DFT results

RPBE on r2SCAN geometries predicts that arsenic replacing platinum at the intrinsic stacking fault on the (111) plane in platinum [Fm3̄m, cubic] (remark: not checked against measurements; a lower structure may be missing) has an E_seg at the site nearest the fault plane, negative for binding of -0.159 eV.
BEEF-vdW on rescaled rev-vdW-DF2 geometries predicts that H_Si in IrSi(011) (Si termination, depth 2.7 Å) (c > a > b cell setting) (remark: the same calculation in rev-vdW-DF2 missed its lab check on pure metals; reference state: a whole plane shifted sideways, so it may depend on the slab's size) has an E_seg (vs. equivalent site 4.5 Å deep, negative when this site is preferred) of 0.09 eV.
RPBE on rescaled rev-vdW-DF2 geometries predicts that the NiAl(100) slab with one Zn atom substituted at the Ni site 1.4 Å below its Al-terminated surface (remark: the same calculation in rev-vdW-DF2 missed its lab check on pure metals) has an E_seg (vs. equivalent site 4.3 Å deep, negative when this site is preferred) of -0.04 eV.
PBEsol on r2SCAN geometries gives Al substituting for Hf at the cation-centred (111) coherent twin boundary in hafnium(III) nitride [Fm3̄m, cubic] (remark: not checked against measurements) an E_seg at the site nearest the fault plane, negative for binding of 1.344 eV and an E_seg at the most stable site near the fault, negative for binding of -0.108 eV.
r2SCAN gives Nb-site Ru at the energy barrier top for 1/2[11̄1] shear on (110) in columbium [Im3̄m, cubic] (remark: not checked against measurements) an E_seg at the site nearest the fault plane, negative for binding of 0.284 eV, an E_seg at the most stable site near the fault, negative for binding of 0.016 eV and a Δγ per 1% of sites (dilute random solution estimate) of 17.8 mJ/m².